Formula & Space group & System & Method & Remark & Result \\
\hline
CaP$_{2}$ & P2$_{1}$/m & on the lattice of CaAs2 & LDA & - & density of states within about 0.2 eV of the Fermi energy 0.238 states/eV per atom \\
Mo$_{2}$AuC & P6$_{3}$/mmc & - & HISS & - & density of states within about 0.2 eV of the Fermi energy 0.430 states/eV per atom \\
Mg$_{6}$AgGa$_{2}$ & P$\bar{6}$2m & - & MS-B86bl & - & density of states within about 0.2 eV of the Fermi energy 0.366 states/eV per atom \\
Ir$_{2}$CuAl$_{6}$ & P$\bar{3}$m1 & - & r2SCAN & - & density of states within about 0.2 eV of the Fermi energy 0.411 states/eV per atom \\
RhGeO$_{4}$ & Cmmm & +2% uniaxial strain along [010] & r2SCAN & - & density of states within about 0.2 eV of the Fermi energy 0.504 states/eV per atom; energy difference ΔE with respect to the unstrained lattice 6.520 meV per atom; tension-positive uniaxial stress 10.05 GPa \\
InCrO$_{2}$ & R$\bar{3}$m & +1.5% biaxial strain in the (11-20) plane & HLE17 & - & density of states within about 0.2 eV of the Fermi energy 0.079 states/eV per atom; maximum atom-resolved spin moment 3.072 μ_B \\
La$_{2}$Pd$_{2}$PBiO$_{2}$ & P4mm & - & optPBE-vdW & - & density of states within about 0.2 eV of the Fermi energy 0.522 states/eV per atom \\
Pd2Ga3 & P-3m1 & - & HSE03 & - & density of states within about 0.2 eV of the Fermi energy 0.258 states/eV per atom \\
InGeTe$_{2}$ & R$\bar{3}$m & - & optB86b-vdW & - & density of states within about 0.2 eV of the Fermi energy 0.438 states/eV per atom; average Fermi velocity 7.112 10⁵ m/s \\
B$_{2}$Al$_{2}$N$_{3}$As & Pmm2 & - & mTASK & - & density of states within about 0.2 eV of the Fermi energy 0.155 states/eV per atom \\
ZrWSe3Te & P3m1 & at 4 GPa & LDA+SOC & - & density of states within about 0.2 eV of the Fermi energy 0.535 states/eV per atom \\
K2CdF6 & Fm-3m & on the lattice of Rb2CdF6 & PBEsol & doubtful: a missing or small moment may come from starting with too little spin, or none & density of states within about 0.2 eV of the Fermi energy 0.987 states/eV per atom \\
Ti$_{2}$TaGe$_{2}$Si$_{4}$ & C222 & - & HSEsol & - & density of states within about 0.2 eV of the Fermi energy 0.230 states/eV per atom \\
La$_{2}$SbTe & P4/mmm & - & HSE06 & - & density of states within about 0.2 eV of the Fermi energy 0.340 states/eV per atom; average Fermi velocity 7.910 10⁵ m/s \\
quaternary Heusler MnCoNiSn & - & +0.5% biaxial strain in the (001) plane & HISS & - & density of states within about 0.2 eV of the Fermi energy 0.172 states/eV per atom; spin polarization P close to the Fermi level 33.40 %; maximum atom-resolved spin moment 4.262 μ_B; energy difference ΔE with respect to the unstrained lattice 0.365 meV per atom; mean biaxial stress (tension positive) 0.800 GPa \\
Nb4Cu & Fmmm & - & r2SCAN+rVV10 & - & density of states within about 0.2 eV of the Fermi energy 0.862 states/eV per atom \\